First-principles data

According to r²SCAN+rVV10, a substrate-free film of 6 cation layers cut parallel to (100) from crystalline TiO₂ of the α-PbO₂ structure type (Pbcn) (3 adsorbed H₂O per face per 27 Å² surface unit cell, indices based on a 4.5 × 5.5 × 4.9 Å unit cell) (remark: not checked against measurements) has an interlayer relaxation between cation layers 1 and 2 relative to the bulk (numbered from the surface, averaged over both faces) of 0.3 %, an interlayer relaxation between cation layers 2 and 3 relative to the bulk (numbered from the surface, averaged over both faces) of -0.2 % and an interlayer relaxation between cation layers 3 and 4 relative to the bulk (numbered from the surface, averaged over both faces) of -0.1 %. According to r²SCAN+rVV10, a freestanding (001)-oriented HfO₂ thin film 6 cation layers thick, cut from the ferroelectric orthorhombic Pca2_1 phase (1 H₂O added per 26 Å² cell on each of the two surfaces, polar c axis, (+) and (−) faces those of the as-cut slab) (remark: not checked against measurements; the film left that phase as it relaxed, and what it became depends on the search) has an interlayer relaxation between cation layers 1 and 2 relative to the bulk (numbered from the positive polar surface) of 3.7 %, an interlayer relaxation between cation layers 2 and 3 relative to the bulk (numbered from the positive polar surface) of 4.2 %, an interlayer relaxation between cation layers 3 and 4 relative to the bulk (numbered from the positive polar surface) of 4.1 %, an interlayer relaxation between cation layers 4 and 5 relative to the bulk (numbered from the positive polar surface) of 4.2 % and an interlayer relaxation between cation layers 5 and 6 relative to the bulk (numbered from the positive polar surface) of 2.9 %.